First-principles data

Formula, Space group, Theory, Remark, Directionally averaged hole effective mass (harmonic mean) [m₀]
half-Heusler TiPtGe, -, LDA, -, 0.658
CsCl-type cesium bromide, Pm-3m, PBE, doubtful, 1.408